Computed values

| formula | symmetry | case | method | remark | result |
|---|---|---|---|---|---|
| FeIr₈ | I4/mmm, No. 139 | - | r²SCAN | - | density of states within about 0.2 eV of the Fermi energy 0.886 states/eV per atom; electron spin polarization in an energy window around EF 13.43 %; largest single-site spin moment (m_max) 3.087 Bohr magnetons |
| TaCrB₄ | P6/mmm, No. 191 | - | GGA-PBEsol | - | density of states within about 0.2 eV of the Fermi energy 0.476 states/eV per atom; electron spin polarization in an energy window around EF 41.30 %; largest single-site spin moment (m_max) 1.648 Bohr magnetons |
| TaCo₃ | P6₃/mmc, No. 194 | - | HSE03 | - | density of states within about 0.2 eV of the Fermi energy 0.595 states/eV per atom |
| AuIn₂Sn₂Sb (11-20) | R-3m, No. 166 | 10.8 Å thick | WC | doubtful | density of states within about 0.2 eV of the Fermi energy 0.546 states/eV per atom |
| Nb₃W | R-3m, No. 166 | - | HSE | - | density of states within about 0.2 eV of the Fermi energy 0.943 states/eV per atom; average Fermi velocity 6.700 10⁵ m/s |
| Y6Ga2Al | P-62m | - | GGA-PBEsol | - | density of states within about 0.2 eV of the Fermi energy 1.410 states/eV per atom; shear modulus (VRH average) 20.56 GPa; aggregate Young's modulus Y (VRH) 55.05 GPa; elastic constant C11 76.23 GPa; elastic constant C12 49.81 GPa; elastic constant C13 46.51 GPa |
| FeCoNi | P4/mmm | (110) surface, 6.9 Å film | r²SCAN | - | density of states within about 0.2 eV of the Fermi energy 0.772 states/eV per atom; electron spin polarization in an energy window around EF -59.78 %; largest single-site spin moment (m_max) 3.137 Bohr magnetons |
| Ti₃In₂ | - | (10-11)-oriented film, roughly 8 Å in thickness, a {411} face of the cubic parent, outermost indium substituted with thallium | GGA-PBEsol | - | density of states within about 0.2 eV of the Fermi energy 1.289 states/eV per atom; electron spin polarization in an energy window around EF -15.69 %; largest single-site spin moment (m_max) 0.835 Bohr magnetons |
| Zr₄AuAs (101) | P4/mcc, No. 124 | 4.2 Å thick | r²SCAN | - | density of states within about 0.2 eV of the Fermi energy 1.053 states/eV per atom |
| CrNi5 | P-62m | - | HISS | - | density of states within about 0.2 eV of the Fermi energy 0.337 states/eV per atom; electron spin polarization in an energy window around EF -26.16 %; largest single-site spin moment (m_max) 3.380 Bohr magnetons |
| BaIn₃Bi | - | (100)-oriented film, thickness ~7 Å, Al replacing the outermost In atoms | GGA-PBEsol | doubtful | density of states within about 0.2 eV of the Fermi energy 0.731 states/eV per atom |
| CaY₂Ru | - | (110)-oriented film, thickness t ≈ 10 Å (ordered-cell indices) | vdW-DF3-opt1 | - | density of states within about 0.2 eV of the Fermi energy 0.979 states/eV per atom |
| V3B2 | P4/mbm | (101) surface, 5.3 Å film | HSE | - | density of states within about 0.2 eV of the Fermi energy 0.387 states/eV per atom |
| NbNi₄Al₅ (101) | P4/mmm, No. 123 | 8.4 Å thick | r2SCAN+rVV10 | - | density of states within about 0.2 eV of the Fermi energy 0.560 states/eV per atom |
| CaPd₂InGa | P4/nmm, No. 129 | - | HSEsol | - | density of states within about 0.2 eV of the Fermi energy 0.404 states/eV per atom |
| ScNiAl2 | - | (001) film, about 13 Å thick, with Sn for the outermost Al | DFT-LDA | doubtful: the average over energy may be far from the value at the Fermi level itself, and can even change the other way | density of states within about 0.2 eV of the Fermi energy 0.748 states/eV per atom |